First-principles data

compound	space group	system	functional	remark	result
WIr₃O₈	Cmmm, #65	neutral oxygen monovacancy (VO) (site 1 of 3), periodic cell with 24 atoms	DFT-PBE	-	DOS within ~0.4 eV of E_F 0.460 states/eV per atom
Au	Fm-3m	neutral Au vacancy, 27-atom cell	DFT-PBEsol	doubtful	DOS within ~0.4 eV of E_F 0.256 states/eV per atom
TiNbAl₆	C2/m, #12	-	DFT (LDA)	-	DOS within ~0.4 eV of E_F 0.317 states/eV per atom
hafnium carbide (HfC)	Immm, #71	-	DFT (LDA)	-	DOS within ~0.4 eV of E_F 0.149 states/eV per atom
stannite Cu2MnSnS4	I-42m	Pd substituting for Cu, 12.5% Pd	DFT-PBEsol	-	DOS within ~0.4 eV of E_F 0.254 states/eV per atom; spin polarization P close to the Fermi level 29.61 %; net magnetic moment of the simulation cell (spin only) 18.07 μ_B; max. atomic spin moment m_s 3.891 μ_B
LiFeO2	I41/amd	Zn substituting for Fe, 1 in 8	DFT-PBEsol	-	DOS within ~0.4 eV of E_F 0.596 states/eV per atom; spin polarization P close to the Fermi level -59.19 %; net magnetic moment of the simulation cell (spin only) 18.69 μ_B; max. atomic spin moment m_s 2.619 μ_B
ZrNbCN	R3m	S substituting for N, 14.3% S	DFT-r2SCAN	-	DOS within ~0.4 eV of E_F 0.324 states/eV per atom
Ti₂NbMoN₄	P3m1, #156	neutral nitrogen monovacancy (VN) (next to 3 Nb and 3 Ti), periodic cell with 32 atoms	DFT-PBEsol	-	DOS within ~0.4 eV of E_F 0.520 states/eV per atom; spin polarization P close to the Fermi level 1.33 %; max. atomic spin moment m_s 0.389 μ_B
silver (Ag)	-	substitutional lithium (LiAg), doped with 12.5% lithium	DFT-PBE	-	DOS within ~0.4 eV of E_F 0.302 states/eV per atom
Ti2Cu	I4/mmm	-	DFT-r2SCAN	-	DOS within ~0.4 eV of E_F 0.651 states/eV per atom
MoRe₃S₄Te₄	R3m, #160	substitutional bromine impurity at the sulfur site (BrS) (next to 3 Re), 1 out of 8	DFT-PBE	-	DOS within ~0.4 eV of E_F 0.218 states/eV per atom
GaAlNAs	R3m, #160	substitutional indium impurity at the aluminum site (InAl), 1 out of 7	DFT-PBEsol	-	DOS within ~0.4 eV of E_F 0.173 states/eV per atom
PtNiAl₂	I4/mmm, #139	substitutional gold impurity at the platinum site (AuPt), 1 out of 8	DFT-PBEsol	-	DOS within ~0.4 eV of E_F 0.392 states/eV per atom
Si₆C₅Ge	P1, #1	substitutional antimony impurity at the germanium site (SbGe), 1 out of 4	DFT-r2SCAN	-	DOS within ~0.4 eV of E_F 0.093 states/eV per atom
Ru2RhPt	P3m1	Co substituting for Ru (next to 3 Pt and 9 Ru), 25% Co	DFT-PBE	-	DOS within ~0.4 eV of E_F 1.241 states/eV per atom; spin polarization P close to the Fermi level -5.28 %; net magnetic moment of the simulation cell (spin only) 2.021 μ_B; max. atomic spin moment m_s 1.641 μ_B
Ta2W4CN5	Cm	O substituting for N (site 2 of 5), 20% O	SCAN	-	DOS within ~0.4 eV of E_F 0.305 states/eV per atom